Simulation summary

[HSE06] AgSn [I4/m], (110) facet, d_slab = 22.5 Å (remark: doubtful: it includes the strain energy of another functional's geometry): surface energy = 0.38 J/m²
[revTPSS] Ba2AuO2I [R-3m], (11-20) surface, 8.7 Å film (remark: doubtful: it includes the strain energy of another functional's geometry): surface energy = 0.38 J/m²